Computed values

Mn3Sn (I4/mmm) by DFT-PBEsol -> volumetric mass density 8.633 g/cm^3, ⟨d$_{NN}$⟩ 2.659 Å, cell length a 3.862 Å, lattice parameter c 7.313 Å, average nearest-neighbor distance at the 12-coordinate Sn site 2.683 Å
trigonal Ge$_{2}$Sc$_{2}$O$_{5}$ (#164) by r²SCAN+rVV10 -> volumetric mass density 4.528 g/cm^3, ⟨d$_{NN}$⟩ 2.191 Å, cell length a 3.239 Å, lattice parameter c 12.72 Å, average nearest-neighbor distance at the 3-coordinate Sc site 2.003 Å
trigonal Cu$_{2}$MgSnS$_{4}$ (#164) by DFT-PBE -> volumetric mass density 3.545 g/cm^3, ⟨d$_{NN}$⟩ 2.248 Å, cell length a 3.923 Å, lattice parameter c 14.00 Å, average nearest-neighbor distance at the 6-coordinate Sn site 2.692 Å
trigonal Al$_{8}$Te$_{2}$Se$_{5}$S (#156) by PBE+D3(BJ) -> volumetric mass density 3.643 g/cm^3, ⟨d$_{NN}$⟩ 2.489 Å, cell length a 3.795 Å, lattice parameter c 32.83 Å, average nearest-neighbor distance at the 4-coordinate Al site 2.512 Å
orthorhombic In$_{2}$GaAs$_{3}$ (#44) by DFT-PBEsol -> volumetric mass density 5.528 g/cm^3, ⟨d$_{NN}$⟩ 2.514 Å, cell length a 4.195 Å, b lattice parameter 12.60 Å, lattice parameter c 5.956 Å, average nearest-neighbor distance at the 4-coordinate As site 2.576 Å
tetragonal SrFeCdBi (#139) by DFT-PBEsol -> volumetric mass density 7.481 g/cm^3, ⟨d$_{NN}$⟩ 2.934 Å, cell length a 4.410 Å, lattice parameter c 21.22 Å, average nearest-neighbor distance at the 4-coordinate Cd site 3.118 Å
cubic FeO (#225), started as R-3m by DFT-PBEsol -> volumetric mass density 6.221 g/cm^3, ⟨d$_{NN}$⟩ 2.124 Å, cell length a 4.249 Å, minimum pair distance r$_{min}$ around Fe sites 2.124 Å; vs expt.: density 5.7 g/cm³ (wüstite), a = 4.3 Å (rock-salt)
hexagonal Au$_{4}$CuAl$_{5}$ (#187) by DFT-PBEsol -> volumetric mass density 10.27 g/cm^3, ⟨d$_{NN}$⟩ 2.646 Å, cell length a 3.025 Å, lattice parameter c 20.12 Å, average nearest-neighbor distance at the 12-coordinate Au site 2.860 Å
trigonal PbCd$_{2}$Te$_{3}$ (#156) by DFT-PBEsol -> volumetric mass density 5.964 g/cm^3, ⟨d$_{NN}$⟩ 2.859 Å, cell length a 4.614 Å, lattice parameter c 12.31 Å, average nearest-neighbor distance at the 4-coordinate Pb site 3.122 Å
PbGeSSe (Pmm2) by DFT-PBE -> volumetric mass density 6.077 g/cm^3, ⟨d$_{NN}$⟩ 2.743 Å, cell length a 4.049 Å, b lattice parameter 5.835 Å, lattice parameter c 4.520 Å, average nearest-neighbor distance at the 6-coordinate Ge site 3.027 Å
defect stannite ZnGa$_{2}$S$_{4}$ by r²SCAN+D3(BJ) -> volumetric mass density 3.885 g/cm^3, ⟨d$_{NN}$⟩ 2.290 Å, cell length a 5.160 Å, lattice parameter c 10.69 Å, minimum pair distance r$_{min}$ around Ga sites 2.285 Å; vs expt.: a = 5.297 Å (tetragonal, powder, XRD); ZnGa2S4 (phase not stated): density 3.8 g/cm³ (structure assignment uncertain)
rhombohedral GeBiSbS$_{4}$ (#160) by rev-vdW-DF2 -> volumetric mass density 5.278 g/cm^3, ⟨d$_{NN}$⟩ 2.682 Å, cell length a 3.910 Å, lattice parameter c 37.89 Å, mean distance between the S site and its first-shell neighbors 2.823 Å
cubic GeSe, -1.5% biaxial strain in the (001) plane by DFT-PBEsol -> volumetric mass density 6.039 g/cm^3, ⟨d$_{NN}$⟩ 2.737 Å, shortest Se–neighbor distance in the first coordination shell 2.737 Å, distance from selenium to the furthest atom in its first coordination sphere 2.782 Å, lattice strain perpendicular to the (001) planes 0.099 %; vs expt.: unstrained GeSe (orthorhombic, Pnma): density 5.6 g/cm³ (298 K)
tetragonal Fe$_{5}$Co$_{4}$Pd (#123) by DFT-PBEsol -> volumetric mass density 9.034 g/cm^3, ⟨d$_{NN}$⟩ 2.438 Å, cell length a 2.750 Å, lattice parameter c 15.11 Å, average nearest-neighbor distance at the 12-coordinate Pd site 2.682 Å
K2NiF4-type Sr$_{2}$VO$_{4}$ by DFT-r2SCAN -> volumetric mass density 5.241 g/cm^3, ⟨d$_{NN}$⟩ 2.100 Å, cell length a 3.804 Å, lattice parameter c 12.71 Å, average nearest-neighbor distance at the 6-coordinate V site 1.935 Å; vs expt.: a = 3.834, c = 12.587 Å (K2NiF4 type, 200 K, neutron powder diffraction)
tetragonal PbSi$_{2}$ (#119) by DFT-PBE -> volumetric mass density 5.439 g/cm^3, ⟨d$_{NN}$⟩ 2.557 Å, cell length a 4.207 Å, lattice parameter c 18.17 Å, average nearest-neighbor distance at the 4-coordinate Pb site 2.668 Å
orthorhombic ZnAl (#65) by DFT-PBEsol -> volumetric mass density 4.817 g/cm^3, ⟨d$_{NN}$⟩ 2.639 Å, cell length a 2.639 Å, b lattice parameter 5.039 Å, lattice parameter c 4.788 Å, average nearest-neighbor distance at the 10-coordinate Zn site 2.759 Å
chalcopyrite CdSiAs$_{2}$ (#122) by DFT-PBE -> volumetric mass density 4.863 g/cm^3, ⟨d$_{NN}$⟩ 2.465 Å, cell length a 5.978 Å, lattice parameter c 11.10 Å, average nearest-neighbor distance at the 4-coordinate Cd site 2.675 Å; vs expt.: density 5.117 g/cm³ (chalcopyrite, X-ray), a = 5.884, c = 10.882 Å (chalcopyrite, 298 K)
zinc-blende GaN by DFT-PBEsol (remark: doubtful) -> volumetric mass density 6.117 g/cm^3; vs expt.: density 6.08 g/cm³ (zincblende)
tetragonal Ba$_{2}$PbSnO$_{6}$ (#123) by DFT-PBEsol -> volumetric mass density 7.724 g/cm^3, ⟨d$_{NN}$⟩ 2.254 Å, cell length a 4.213 Å, lattice parameter c 8.436 Å, average nearest-neighbor distance at the 6-coordinate Pb site 2.131 Å
cubic SiMo (#221) by DFT-PBE -> volumetric mass density 7.283 g/cm^3, ⟨d$_{NN}$⟩ 2.638 Å, cell length a 3.047 Å, average nearest-neighbor distance at the 8-coordinate Si site 2.638 Å
trigonal Au$_{2}$PbSnO$_{4}$ (#164), at 10 GPa by DFT-PBE -> volumetric mass density 10.29 g/cm^3, relative volume change -10.63 %
cubic ScPb$_{2}$TaSe$_{6}$ (#225) by DFT-PBEsol -> volumetric mass density 7.130 g/cm^3, ⟨d$_{NN}$⟩ 2.722 Å, cell length a 10.12 Å, average nearest-neighbor distance at the 2-coordinate Se site 2.531 Å
rock-salt ZrN, +2% uniaxial strain along [110] by DFT-PBEsol -> volumetric mass density 7.386 g/cm^3, ⟨d$_{NN}$⟩ 2.267 Å, shortest N–neighbor distance in the first coordination shell 2.267 Å, distance from nitrogen to the furthest atom in its first coordination sphere 2.285 Å, mean transverse strain ε$_{trans}$ -0.570 %; vs expt.: unstrained ZrN (fcc, Fm-3m): density 7.09 g/cm³